DFT results

At the r²SCAN+rVV10 level, C10H12O4 [P21] shows an E_f of -0.4 eV/atom.